* SiN2 (Pa-3, No. 205), Cl-on-N substitution, 1/16 substitution: SevenNet-l3i5 (machine-learned potential) energy of substitution 3.6 eV
* MgAgZn (P-6m2), Cd substituting for Zn, 1 in 12: r²SCAN+D4 (remark: doubtful: it includes the strain energy of another functional's geometry) energy of substitution 0.1 eV
* Ca2Ru2O7 (I41/amd), Se substituting for Ru, 1 in 8: r2SCAN energy of substitution 1.6 eV
* La2Au4GaGe3 (P-4m2), Tl substituting for Ga, 1 in 4: AM05 (remark: doubtful: it includes the strain energy of another functional's geometry) energy of substitution 1.1 eV
* BaIrIn4 intermetallic (Pmma, No. 51), Pb-on-In substitution (next to 2 Ir), 1/16 substitution: HSE06 energy of substitution 0.7 eV
* A15 SnNb3, As-on-Nb substitution, 1/24 substitution: PET-OMAD-S (machine-learned potential) energy of substitution 0.3 eV
* Rh5GaS8 (rhodium gallium sulfide) (F222, No. 22), Se-on-S substitution (next to 1 Ga and 3 Rh), 1/16 substitution: PET-OMAD-S (machine-learned potential) (remark: doubtful) energy of substitution 0.4 eV
* K3BAs2 (C2/c, No. 15), P-on-As substitution, 1/8 substitution: PBEsol energy of substitution -0.2 eV
* Sr2CuO3 (strontium copper oxide) (Immm, No. 71), Pt-on-Cu substitution, 1/5 substitution: HSE06 (remark: doubtful: it includes the strain energy of another functional's geometry) energy of substitution -0.6 eV
* tetragonal AlPt3 (P4/mbm, No. 127), Mg-on-Al substitution, 1/8 substitution: GAM (remark: doubtful: it includes the strain energy of another functional's geometry) energy of substitution 0.9 eV
* ordered HgS0.25Se0.75 (Pmm2, No. 25), P-on-Se substitution (site 1 of 2), 1/12 substitution: r²SCAN+D4 energy of substitution 1.3 eV
* ordered KTa0.75Nb0.25O3 (R-3m, No. 166), Sr-on-K substitution (site 1 of 2), 1/8 substitution: PBEsol energy of substitution -2.2 eV
* TiNi3Si8 (titanium nickel silicide) (C2/m, No. 12), Sb-on-Si substitution (site 2 of 4), 1/24 substitution: LDA (remark: doubtful: it includes the strain energy of another functional's geometry) energy of substitution 2.1 eV
* CaNi3Si2 (calcium nickel silicide) (P6/mmm, No. 191), Ge-on-Si substitution, 1/12 substitution: PET-OMat-S (machine-learned potential) energy of substitution 0.5 eV
* PdNi6 intermetallic (I4/mmm, No. 139), Au-on-Pd substitution, 1/5 substitution: PBEsol energy of substitution 0.3 eV
* Ag3Cu2Al3 (R3m), Zn substituting for Al (next to 9 Al and 3 Cu), 1 in 12: PBEsol energy of substitution 0.2 eV